Within r²SCAN, trigonal Al2Hf4CN (P-3m1, no. 164) is found to have an avg. Bader charge (Hf) of 1.50 e, an avg. Bader charge (Al) of -0.89 e, an avg. Bader charge (C) of -2.22 e and an avg. Bader charge (N) of -1.99 e.
Sr2MgPt3Zn4 (P-4m2) was studied in r²SCAN, where its volume-specific absorption cross-section σ_abs/V of a small sphere in H₂O (400–700 nm) equals 24 μm²/μm³ and its volume-specific absorption cross-section σ_abs/V of a small sphere in H₂O (700–1350 nm) equals 5.3 μm²/μm³.
Within r²SCAN, Sr2RhPt3Ga4 (P-4m2) is found to have a volume-specific absorption cross-section σ_abs/V of a small sphere in H₂O (400–700 nm) of 24 μm²/μm³ and a volume-specific absorption cross-section σ_abs/V of a small sphere in H₂O (700–1350 nm) of 5.0 μm²/μm³.
LaPd4Ga2Al (R-3m) was studied in r²SCAN, where its average QTAIM atomic volume of La equals 22.5 Å^3, its average QTAIM atomic volume of Pd equals 20.9 Å^3, its average QTAIM atomic volume of Ga equals 14.7 Å^3 and its average QTAIM atomic volume of Al equals 6.1 Å^3.
triclinic AsTe (P-1, no. 2) was studied in r2SCAN+rVV10, where its volume-specific absorption cross-section σ_abs/V of a small sphere in H₂O (400–700 nm) equals 8.2 μm²/μm³ and its volume-specific absorption cross-section σ_abs/V of a small sphere in H₂O (700–1350 nm) equals 2.4 μm²/μm³.
Within r²SCAN, monoclinic MgBiO2F (P21/m, no. 11) is found to have a G-modulus of 29.0 GPa, a Young modulus of 72.0 GPa, a Poisson's coefficient ν of 0.24, a density of 6.42 g/cm3, a B of 26.6 GPa and a universal anisotropy factor AU of 5.9.
monoclinic CoYbEu2C4 (C2/m, no. 12) was studied in r²SCAN, where its DOS(EF) equals 0.58 per eV per atom.
Within r²SCAN, La2ZrAu3Al4 (P-4m2) is found to have an Im ε_inter at ħω = 0.5 eV of 44, an Im ε_inter at ħω = 0.75 eV of 35, an Im ε_inter at ħω = 1 eV of 43, an Im ε_inter at ħω = 1.25 eV of 36, an Im ε_inter at ħω = 1.5 eV of 28 and an Im ε_inter at ħω = 2 eV of 16.
Within r2SCAN shifted to the HSE06 gap, Eu7H12Br2 (P-6) is found to have a calculated excess of the optical onset over the energy gap of 0.00 eV, a direct absorption onset at α = 10 μm⁻¹ of 2.45 eV, an absorption coefficient at 589 nm from direct transitions of 0.00 per μm and a photovoltaic efficiency limit of a 0.5 μm film from direct optical transitions of 14.5 %.
Within HSE06, rhombohedral Mo12Hf3PbK10O48 (R-3, no. 148) is found to have a calculated minimum vertical gap between the valence and conduction bands of 4.06 eV, a calculated fundamental gap including spin–orbit effects of 4.03 eV and a calculated spin-orbit-corrected direct band-gap energy of 4.03 eV.
hexagonal GaZrSc (P63/mmc, no. 194) was studied in r²SCAN, where its bare intraband plasma frequency ħω_p equals 1.83 eV, its energy of the lowest-lying plasmon equals 15.44 eV, its solar absorptance of an opaque sample equals 47 %, its VLT (10 nm film) equals 29 % and its interband ε2 averaged over 800–2500 nm equals 36.
monoclinic Au2CuMg8 (C2/m, no. 12) was studied in r²SCAN, where its elastic modulus c11 equals 86.4 GPa, its elastic modulus c12 equals 34.9 GPa, its elastic modulus c13 equals 33.3 GPa, its elastic modulus c22 equals 119 GPa, its elastic modulus c23 equals 48.5 GPa and its elastic modulus c33 equals 94.2 GPa.
Within r²SCAN, orthorhombic Pd2ZrY (Amm2, no. 38) is found to have a volume-specific absorption cross-section σ_abs/V of a small sphere in H₂O (400–700 nm) of 19 μm²/μm³ and a volume-specific absorption cross-section σ_abs/V of a small sphere in H₂O (700–1350 nm) of 6.5 μm²/μm³.
tetragonal ZnZr2ScO (P4/mmm, no. 123) was studied in r²SCAN, where its oxygen 2p occupation number per atom equals 4.8 and its centre of gravity of the occupied O 2p states with respect to the Fermi energy equals -7.57 eV.
rhombohedral Ti3MnS6 (R-3, no. 148) was studied in r²SCAN, where its Ti–S nearest-neighbor distance equals 2.43 Å and its Mn–S nearest-neighbor distance equals 2.51 Å.
orthorhombic AuYCaTe3 (Pnma, no. 62) was studied in r2SCAN+rVV10, where its Au–Te nearest-neighbor distance equals 2.77 Å, its Y–Te nearest-neighbor distance equals 3.03 Å and its Ca–Te nearest-neighbor distance equals 3.20 Å.
Mg8GaSn2 (C2/m) was studied in r²SCAN, where its DOS(EF) equals 0.35 per eV per atom.
Within r2SCAN+U, monoclinic IrFeCa2O6 (P21/c, no. 14) is found to have an elastic modulus c46 of -5.0 GPa.
Within r²SCAN, monoclinic YLa2SrS4 (P2/m, no. 10) is found to have a DOS(EF) of 0.43 per eV per atom.
HgTe (P3221) was studied in r2SCAN+rVV10, where its mercury 5d occupation number per atom equals 9.9, its mean energy of the filled mercury 5d states measured from the valence band edge equals -7.08 eV, its tellurium 5s occupation number per atom equals 1.9, its mean energy of the filled tellurium 5s states measured from the valence band edge equals -11.26 eV, its tellurium 5p occupation number per atom equals 4.8 and its mean energy of the filled tellurium 5p states measured from the valence band edge equals -2.50 eV.
orthorhombic ordered W0.25Mo0.75 (Cmcm, no. 63) was studied in r²SCAN, where its tungsten 5d occupation number per atom equals 4.8, its centre of gravity of the occupied W 5d states with respect to the Fermi energy equals -3.05 eV, its molybdenum 4d occupation number per atom equals 5.2 and its centre of gravity of the occupied Mo 4d states with respect to the Fermi energy equals -2.99 eV.
tetragonal Pt2PdLa (P4/mmm, no. 123) was studied in r²SCAN, where its DOS(EF) equals 0.31 per eV per atom.
Within r2SCAN+rVV10 shifted to the HSE06 gap, triclinic C26H32N2 (P-1, no. 2) is found to have a calculated excess of the optical onset over the energy gap of 0.15 eV, a direct absorption onset at α = 10 μm⁻¹ of 2.72 eV, an absorption coefficient at 589 nm from direct transitions of 0.00 per μm and a photovoltaic efficiency limit of a 0.5 μm film from direct optical transitions of 6.8 %.
Within r²SCAN, monoclinic In2MgO4 (Cm, no. 8) is found to have an electron effective mass mn* (density of states) of 0.25 m₀, an effective density of states at the conduction band edge at 300 K of 3.2e+18 cm⁻³, an energy difference between the first and second conduction bands of 0.28 eV, an effective hole mass of 5.5 m₀, an effective hole mass for density of states calculations of 3.2 m₀ and a VB effective density of states at 300 K of 1.4e+20 cm⁻³.
monoclinic UCaRa2O6 (C2/m, no. 12) was studied in r²SCAN, where its average QTAIM atomic volume of Ra equals 27.1 Å^3, its average QTAIM atomic volume of Ca equals 11.4 Å^3, its average QTAIM atomic volume of U equals 13.8 Å^3 and its average QTAIM atomic volume of O equals 15.0 Å^3.
trigonal HfTlLiF6 (P-31c, no. 163) was studied in r²SCAN, where its electron effective mass mn* (density of states) equals 2.1 m₀, its effective density of states at the conduction band edge at 300 K equals 7.6e+19 cm⁻³, its energy difference between the first and second conduction bands equals 0.15 eV, its effective hole mass equals 1.7 m₀, its effective hole mass for density of states calculations equals 2.1 m₀ and its VB effective density of states at 300 K equals 7.4e+19 cm⁻³.
orthorhombic U3O8 (Ama2, no. 40) was studied in r2SCAN+U, where its G-modulus equals 51.3 GPa, its Young modulus equals 139 GPa, its Poisson's coefficient ν equals 0.35, its density equals 8.32 g/cm3, its B equals 153 GPa and its universal anisotropy factor AU equals 4.9. Measurements on U3O8 (Amm2) find a Young's modulus of 172.2 GPa (293 K) and a density of 8.38 g/cm³.
orthorhombic Y4SiCBi (Cmcm, no. 63) was studied in r²SCAN, where its optical dielectric constant (real part, 633 nm) equals 8.4 and its imaginary part of the dielectric constant at a wavelength of 633 nm equals 12.
orthorhombic GaRh2La (Pmmn, no. 59) was studied in r²SCAN, where its elastic modulus c44 equals 21.8 GPa, its elastic modulus c55 equals 21.1 GPa and its elastic modulus c66 equals 34.2 GPa.
hexagonal BiZnK (P63/mmc, no. 194) was studied in r2SCAN+rVV10, where its average QTAIM atomic volume of K equals 23.3 Å^3, its average QTAIM atomic volume of Zn equals 25.0 Å^3 and its average QTAIM atomic volume of Bi equals 49.6 Å^3.
monoclinic Sn2UNa3S6 (C2/m, no. 12) was studied in r²SCAN, where its hole effective mass along a equals 0.63 m₀, its hole eff. mass (b direction) equals 0.64 m₀ and its hole effective mass perpendicular to the ab plane equals 33 m₀.
monoclinic C13H18BrNO (P21, no. 4) was studied in r2SCAN+rVV10, where its E_hull equals 182 meV/atom, its energy of cohesion equals 4.58 eV atom⁻¹ and its density equals 1.55 g/cm3.